Calculated properties

r2SCAN+rVV10 predicts that LuBi(PO<sub>4</sub>)<sub>2</sub> [I-4m2] has a net spin moment of 0.00 μB per atom.

r2SCAN+rVV10 gives TaSe2Cl2 [P-1] a net spin moment of 0.00 μB per atom.

DFT (r2SCAN) predicts that K2AgCuF6 [I4/mmm] has a mass density of 4.13 g/cc and an E<sub>coh</sub> of 3.62 eV per atom.

DFT-PBE predicts that CsNaO [P4/nmm] has a mass density of 3.89 g/cc, a ΔE vs. competing phases of 35 meV atom⁻¹ and an E<sub>coh</sub> of 2.69 eV per atom.

hybrid DFT (HSE06) predicts that S [R-3] has a theoretical smallest valence-to-conduction band separation at the same k-point of 3.05 eV.

G0W0@r2SCAN, before the exciton gives SrB<sub>2</sub>O<sub>3</sub>F<sub>2</sub> [P2<sub>1</sub>/c] a theoretical G0W0 band gap without excitonic effects of 10.90 eV.

r2SCAN+U gives MnTcBr<sub>6</sub> [P312] a ΔH<sub>f</sub> of -0.77 eV per atom.

DFT-PBE gives BaYSc2O5 [P4/mmm] a mass density of 5.12 g/cc, a ΔE vs. competing phases of 75 meV atom⁻¹, an E<sub>coh</sub> of 6.51 eV per atom and a DOS(E<sub>F</sub>) of 0.17 per eV per atom.